When the reaction Ir(C2H4)2(Cp)* → Ir(C2H4)(Cp)* + C2H4* on Ir(211) is calculated with optB88-vdW//rev-vdW-DF2 (remark: this method puts whole depositions too far uphill; an adsorbate's ring lies on the surface, and has nearly left its metal), the ΔE of reaction with adsorbates at infinite separation is -0.59 eV. We ran ωB97M-V//r2SCAN+rVV10 on the etch reaction CaF2(s) + HCOOH(g) → CaF(HCOO)(g) + HF(g) of bulk crystalline CaF2 in Fm-3m (remark: only r2SCAN+rVV10 has a lab check's verdict) and found that its overall reaction energy per removed atom is 4.13 eV. We ran r2SCAN on F on O's site next to Y on Hf's site in HfO2 in Pca21 (in its lowest form at each charge) (remark: one charge would lose its carrier to a band; not checked against measurements) and found that its (0/1+) CTL above the VBM is -0.14 eV, its pressure coefficient of the energy separation from the VBM up to the (+1/0) level is -4 meV/GPa and its rate of change with pressure of EC − ET for the (+1/0) level is 15 meV/GPa. When the (Ca_Ga + Fe_Ga) complex in gallium(III) nitride (charge -1, spin 5/2, about Cs symmetry, nucleus: Ca with 4 N at 2.22 to 2.24 Å, part of the defect, 3.17 Å from the atom with the most spin) is calculated with HSE06 (remark: the isotropic part lacks core polarization), the A_iso(⁴³Ca) is -0.55 MHz and the anisotropic ⁴³Ca hyperfine constant b (A∥ = a + 2b) is -0.17 MHz. We ran rev-vdW-DF2 on the band of the antisymmetric C-H stretch of CH3 bonded to N (the 2nd highest in wavenumber of 3 such; 2 modes per cell) at the reacting site before the step O-H* + (O)2Hf(NEtMe)2* → (O)3Hf(NEtMe)* + HNEtMe (earlier: Hf(NEtMe)4 binds at O-H and loses NEtMe as HNEtMe, then the grafted group loses NEtMe as HNEtMe to another O-H) on OH-terminated amorphous SiO2 (4.1 OH nm⁻²) (cell area 1.5 nm²) (remark: such values missed their lab check in r2SCAN+rVV10; one small patch, and a learned potential made the glass) and found that its intensity-weighted mean harmonic frequency is 2964 1/cm. When the band of the rock of CH3 bonded to Si (the 3rd highest in wavenumber of 3 such; one mode per cell) at the reacting site after the step O-H* + SiMe3(NMe2) → O-SiMe3* + HNMe2 on hydroxylated cubic bixbyite Y2O3(111) at a bridging OH coverage of 3.1 per nm² (cell area 1.9 nm²) is calculated with PBEsol (remark: not checked against measurements; the product may have lower forms), the infrared band strength per cell for out-of-plane polarisation is 0.0 km/mol. When a Hf atom (in C6H18HfN3; bonded to 3 N, and to C of the surface) of the adsorbed product of the step C-H* + Hf(NMe2)4 → C-Hf(NMe2)3* + HNMe2 on diamond(111), with one H on each top C atom (coverage 1.14 per nm²) is calculated with r2SCAN ΔSCF on r2SCAN+rVV10 geometries (remark: not checked against measurements; the product may have lower forms; less sure, as electrons probably drifted into a level that the hole pulls down; less sure for a transition metal in a compound), the Hf 4f7/2 CLS (reference: Hf bonded to 4 N in gas-phase TDMAHf) is -0.23 eV and the final-state effect on the Hf 4f7/2 core-level binding-energy shift relative to Hf bonded to 4 N in gas-phase tetrakis(dimethylamido)hafnium (TDMAH) is -1.22 eV. When C on O's site next to Sr on Zr's site in monoclinic ZrO2 in P21/c (charge +1, spin 1/2, on the O site with 3 Zr at a mean 2.09 Å, about C1 symmetry, nucleus: O with 1 C at 1.35 Å, 2 Zr at 2.12 to 2.66 Å and 1 Sr at 2.34 Å, 1.35 Å from the atom with the most spin) is calculated with HSE06 (remark: this charge is never the stable one), the p-projected spin magnetization within the atom's PAW sphere is 0.074 electrons. We ran optB88-vdW//rev-vdW-DF2 on the reaction 11/3 Ni2Al3(s) + Ni(tmeda)Cl2(g) → 25/3 NiAl(s) + 2 AlN(s) + 2 C(s) + 1/3 [AlCl3]2(g) + 4 CH4(g) (tmeda: tetramethylethylenediamine) (remark: this method missed its lab check, putting depositions too far uphill) and found that its ΔEel for the reaction is -9.76 eV, its reaction Gibbs energy at 200 °C with all gaseous species at partial pressures of 1 bar is -12.56 eV, its reaction Gibbs energy at 300 °C with all gaseous species at partial pressures of 1 bar is -13.05 eV and its reaction Gibbs energy at 400 °C with all gaseous species at partial pressures of 1 bar is -13.54 eV. We ran ωB97M-V//r2SCAN+rVV10 on the etch step *InBr + Br2(g) → *InBr-Br + Br (on 1 As), where Br is shared with In (Br2 splitting its Br-Br bond; once the site has reacted with 1 Br2) on clean InAs(110) surface (1.57 nm² surface cell) (remark: not checked against measurements; a barrierless path may exist; a higher saddle may lie on the way; a lower path may exist; other bonds change too; the product isn't quite the equation's; the saddle covers only a later part of the step; the saddle covers only part of the step) and found that its reverse barrier is 0.00 eV. When interstitial H in amorphous In-Hf oxide (In:Hf = 5:1) (155-atom sample no. 4) is calculated with HISS + transition-state theory with r2SCAN prefactors (remark: a learned potential made the glass; the activation energy is too high, to judge by measurements on In-Ga-Zn oxides), the trap-limited defect diffusivity at 100 °C as log10(D in cm²/s), EF at the CBM, trapping in charge state -1 is -21.0, the trap-limited defect diffusivity at 200 °C as log10(D in cm²/s), EF at the CBM, trapping in charge state -1 is -16.8, the trap-limited defect diffusivity at 300 °C as log10(D in cm²/s), EF at the CBM, trapping in charge state -1 is -14.0 and the trap-limited defect diffusivity at 400 °C as log10(D in cm²/s), EF at the CBM, trapping in charge state -1 is -12.1. When a Zn atom (bonded to 4 O; 3.72 Å from the defect) at interstitial H (charge -1; as a hydroxyl; nearest metals Zn at 2.3 Å, Zn at 2.3 Å, Zn at 2.5 Å, Zn at 2.5 Å and In at 2.6 Å) in a-InZnO (In:Zn = 1:5) is calculated with LAK on r2SCAN geometries (remark: such values missed their lab check; a learned potential made the glass; it may ionize in a larger cell; metals trap two of the electrons, and in HSE06 such forms are almost never as stable as charge +1), the nuclear quadrupole coupling constant C_Q of ⁶⁷Zn is 22.5 MHz. When Si-substituted cubic BN (F-43m) ([Si] = 5.3×10²¹ cm⁻³, 6.25% of B sites) (periodically repeated neutral dopants, lattice constants fixed at the undoped r2SCAN values, no SOC) is calculated with HSE06 on r2SCAN geometries (remark: not checked against measurements), the Fermi level relative to the conduction band minimum in the rigid-band model of the undoped host with the same number of electrons is 1.160 eV and the D(EF) for rigid bands of the pure host at matched electron density is 7.8e+21 per eV per cm³. We ran DD-r2SCAN on N on O's site next to W on Hf's site in HfZrO4 in Pc (an ordered alloy, in its lowest form at each charge) (remark: the supercell may bias an open shell's anisotropy; not checked against measurements) and found that its minimum principal component of the elastic dipole tensor for q = 0 (positive = expansive) is -1.9 eV, its second-largest principal component of the elastic dipole tensor for charge state 0 (positive if the defect expands the lattice) is 1.3 eV and its largest eigenvalue of the defect force-dipole tensor at charge 0 (positive when the defect expands the lattice) is 7.2 eV. We ran r2SCAN on a Ga atom (bonded to 4 O and 1 H; to 5 O without the defect; 2.08 Å from the defect) at an O vacancy holding one H (charge +1; as H on metal; the missing O was bonded to 3 Ga; nearest metals Ga at 1.9 Å, Ga at 2.1 Å, Ga at 2.1 Å, Ga at 3.0 Å and Ga at 3.2 Å) in amorphous Ga2O3 (remark: not checked against measurements; a learned potential made the glass; without the cell's charged background, about 0.2 eV higher per unit of positive charge; with the core hole its sign may differ) and found that its Ga 1s binding energy shift without final-state effects, relative to the Ga average in the defect-free film is 0.11 eV and its initial-state contribution to the Ga 1s binding energy shift, referenced to the same atom with no defect present is 0.59 eV. We ran r2SCAN on C at the [-111] Σ13 (431) symmetric tilt grain boundary in bcc W (area per solute atom of 1.02 nm²) (remark: this method missed its lab check) and found that its segregation energy at the most stable site, relative to an interstitial site in bulk W (negative = favorable segregation) is -2.33 eV. When a metal with a share of the trapped electrons at an O vacancy holding one H (charge -1; with two electrons trapped on metals) in InGaZnO4 (amorphous, low density, 5.53 g/cm³) is calculated with r2SCAN (remark: such values missed their lab check, which had only other elements; a learned potential made the glass; some sites may ionize in a larger cell; some sites aren't minima in HSE06; some sites include a lasting rearrangement of the glass; most sites are probably less stable than at charge +1), the mean magnitude of the nuclear quadrupole coupling constant C_Q of ¹¹⁵In over the 3 sites bonded to 4 O and 1 H is 265 MHz. When the reaction SiBr3Cl* → SiBr2Cl* + Br* on Si-terminated HfSi(210) (axes b < c < a) is calculated with harmonic transition-state theory on RPBE//rev-vdW-DF2, the log10(k_rev/s⁻¹) at 300 °C, per site at unit coverages is -8.2 and the log10 of the probability of reaction per surface impingement from the gas at 300 °C is -7.7. When the (Ga_Al + Zr_Al) complex in alpha-aluminium oxide (charge 0, spin 1/2, about C1 symmetry, nucleus: Ga with 6 O at 1.89 to 2.08 Å, part of the defect, 2.85 Å from the atom with the most spin) is calculated with r2SCAN on HSE06 geometries (remark: this charge is never the stable one), the ⁶⁹Ga quadrupolar coupling constant CQ is 12.9 MHz and the atomic spin population (Voronoi partitioning) is 0.002 electrons. We ran harmonic transition-state theory on r2SCAN+rVV10//rev-vdW-DF2 on SiH3CH3(ads) → SiH2CH3(ads) + H(ads) on CoSi2(111) (Si termination, Cl precoverage 9.9 nm⁻²) (surface cell area 1.12 nm²) (remark: the same calculation in rev-vdW-DF2 missed its lab check on clean surfaces' barriers; the surface itself rearranges; the layer has a lower arrangement that the search missed; the layer rearranges into a higher form than its reference, and a lower one may exist; may include a further rebuilding of the surface) and found that its log10 of the rate constant of the forward reaction in s⁻¹ at 200 °C is -13.3, its log10 of the rate constant of the forward reaction in s⁻¹ at 300 °C is -9.1 and its log10 of the rate constant of the forward reaction in s⁻¹ at 400 °C is -6.2. When diffusion of Au atoms along a Σ9 (114)/[1-10] symmetric tilt grain boundary in FCC Au is calculated with RPBE (remark: the same calculation in r2SCAN missed its lab check), the Au vacancy migration energy along [1-10] is 0.15 eV, the Au vacancy migration energy along [22-1] is 0.30 eV and the Au self-interstitial migration energy along [1-10] is 0.04 eV. We ran r2SCAN+rVV10 on r2SCAN geometries on cleavage fracture on a (111) plane decorated with P_Rh substitutional defects in metallic rhodium in Fm-3m, cubic (phosphorus sheet concentration 4.0/nm², equivalent to 1 in every 4 primitive planar cells, neutral supercell, split at an interlayer distance of 2.19 Å) (remark: not checked against measurements) and found that its relaxed W_sep (total for the two surfaces) is 4.43 J/m2. We ran DD-r2SCAN on the (V_O + V_Si) complex in disilicon dinitride oxide in Cmc21, orthorhombic (most favourable atomic arrangement for each defect charge) (remark: not checked against measurements) and found that its relaxation volume in charge state -2 with the Fermi level at the valence band maximum is 10.9 Å^3, its relaxation volume (charge state -2, electron reservoir at the CBM) is -9.3 Å^3, its strain derivative of the defect formation energy, dE_f/dε, for biaxial tension in the (001) plane, q = -2, EF at the VBM is -125 meV/% and its slope of defect formation energy vs. tensile strain, uniaxial stress along [100], charge -2, Fermi level at the valence band edge is -2 meV/%. We ran RPBE at r2SCAN's lattice on the (Sc_Si + C_i) complex in 4H-silicon carbide in P63mc, hexagonal (4H host, defect with charge 0 and Cs point-group symmetry) and found that its d(C–C) at the defect is 1.312 Å.